Simulation summary

Within transition-state theory on r2SCAN+rVV10 with PBEsol's prefactor, a Na monomer on Pd(111) (remark: this method missed its lab check on barriers; the slab's magnetism may be an artefact; only a scale, as the barrier is under 3 kT) is found to have a hopping rate per path in the easiest direction at 25 °C of 5.9e+11 s⁻¹, a hopping rate per path in the easiest direction at 100 °C of 6.9e+11 s⁻¹, a hopping rate per path in the easiest direction at 250 °C of 8.3e+11 s⁻¹ and a hopping rate per path in the easiest direction at 400 °C of 9.1e+11 s⁻¹.
Within r2SCAN+rVV10 on r2SCAN geometries, one impact of a neutral 5 eV F atom on amorphous SiO2 with 1.4 free OH per nm² (incident along the normal, aimed at a point 0.1 Å from the highest Si atom, on a line that passes 1.28 Å from O at the top and 1.96 Å from H 0.1 Å above the top, slab at 0 K) (remark: not checked against measurements; one trajectory, not a mean; a learned potential made the glass) is found to have a lasting ΔE: relaxed slab with F and whatever it lost, at rest, minus pristine slab and free F of -1.20 eV.
Zn-for-Zr substitution in amorphous ZrB2 (mean over sites) was studied in PBEsol on r2SCAN geometries (remark: not checked against measurements; a learned potential made the glass; only 2 sites gave a value; sites were chosen for an easy hop of the host's atom), where its activation barrier for a jump into an adjacent vacant Zr site equals 0.53 eV.
P on Ta's site in amorphous Ta4N (mean over sites) was studied in RPBE on r2SCAN geometries (remark: not checked against measurements; a learned potential made the glass; some hops differ from the host atom's; some hops don't start from their lowest state; sites were chosen for an easy hop of the host's atom), where its impurity–vacancy binding energy with a neighboring V_Ta (positive values mean attraction) equals -0.46 eV.
Mn on Ga's site in beta-Ga2O3 [C2/m] (charge -1, spin 5/2, on the Ga site with 6 O at a mean 2.00 Å, about Cs symmetry, nucleus: Ga with 4 O at 1.80 to 1.87 Å, 3.37 Å from the atom with the most spin, mean of 2 alike) was studied in PBEsol on HSE06 geometries, where its CQ(⁶⁹Ga) equals 20.3 MHz and its spin-up minus spin-down electron count in the atom's Voronoi cell equals 0.009 electrons.
the aqueous cleavage of the Si-Si bond of Si(SiH3)F2-SiH3 (a cluster model of silicon) by water (2 further explicit waters, in pure water, associative path) was studied in DLPNO-CCSD(T)/CBS//B3LYP-D4 plus ωB97M-V/SMD solvation (remark: this method missed its lab check), where its overall free-energy barrier ΔG‡ (25 °C, largest climb from the reactants or any earlier minimum) equals 107.1 kJ/mol and its log10 of the pseudo-first-order Eyring rate constant per bond in s⁻¹ at 25 °C in pure water equals -6.0.
Interstitial fluorine diffusion in niobium carbide NbC [Fm-3m] (at rest F takes a site of C and pushes that atom out) was studied in r2SCAN + harmonic transition-state theory (remark: not checked against measurements; one saddle of the network is mostly a move of host atoms, with an assumed prefactor; most of the impurity would be trapped at vacancies, so a measured diffusivity would be lower), where its log10 diffusivity (m²/s, T = 100 °C) equals -36.8, its log10 diffusivity (m²/s, T = 400 °C) equals -24.1, its log10 diffusivity (m²/s, T = 800 °C) equals -18.3, its activation energy for diffusion from the Arrhenius slope at 400 °C equals 2.09 eV and its base-10 logarithm of the Arrhenius prefactor for diffusion in m²/s at 400 °C equals -8.5.
W at the fcc Cu Σ27(115)[1-10] symmetric tilt grain boundary (one solute atom per 1.00 nm²) was studied in DFT-r2SCAN (remark: not checked against measurements), where its E(solute at its most stable site on either fracture surface) − E(solute on a substitutional site in bulk Cu) equals -0.23 eV.
the reaction HCHO* → HCO* + H* on Al-terminated Ni2Al3(10-11) was studied in harmonic transition-state theory on optB88-vdW//rev-vdW-DF2 (remark: the same calculation in rev-vdW-DF2 missed its lab check on barriers; the barrier may be too low, as DFT didn't follow the whole path), where its log10 of the forward rate coefficient in s⁻¹ at 200 °C equals 5.4, its log10 of the forward rate coefficient in s⁻¹ at 300 °C equals 6.8, its log10 of the forward rate coefficient in s⁻¹ at 400 °C equals 7.7, its common logarithm of the rate constant of the back reaction in s⁻¹ per site, at 300 °C and unit coverages equals 2.9 and its log10 of the reaction probability per gas-surface collision at 300 °C equals 0.0.
NbAl3 [I4/mmm] (D022 structure, in biaxial tension in (001), equal strains in the plane, free along its normal) was studied in DFT-r2SCAN, where its elastic strain energy per atom under a biaxial strain of 12% equals 350.1 meV per atom, its elastic strain energy per atom under a biaxial strain of 14% equals 447.0 meV per atom and its elastic strain energy per atom under a biaxial strain of 16% equals 543.1 meV per atom.
The band of the antisymmetric C-H stretch of CH3 bonded to N (mixed with the symmetric C-H stretch of CH3 bonded to N; the 3rd highest in wavenumber of 3 such; one mode per cell) at the reacting site after the step Hf(NMe2)4 → Hf(NMe2)3* + NMe2* on adsorbate-free GaN(10-10) (1.0 nm² cell) was studied in rev-vdW-DF2 (remark: the product may have lower forms), where its mean bond length ⟨r⟩ of the stretching bonds equals 1.112 Å.
A surface Ti atom (bonded to 5 O and H; 0.8 Å below the adsorbate-free surface's top heavy atom) beside intact adsorbed SiHMe3 on bare anatase TiO2(101) (coverage 0.86 per nm²) was studied in r2SCAN ΔSCF on r2SCAN+rVV10 geometries (remark: its lab check passed, but had no case like this; less sure for a transition metal in a compound), where its ΔBE(Ti 2p3/2) vs. the substrate peak equals -0.12 eV, its initial-state contribution to the substrate-referenced titanium 2p3/2 binding-energy shift equals -0.31 eV and its core-hole screening contribution to the Ti 2p3/2 BE shift relative to the substrate signal equals 0.19 eV.